First-principles data

r2SCAN+rVV10 run on cubic Al4Sb3As (#215), K substitutional on Al (KAl), chemically ordered alloy (remark: this charge state isn't settled) finished: nearest-neighbor K-As distance (charge state 0) = 2.97 angstrom, Δr(K) from the lattice site, q = 0 = 1.00 angstrom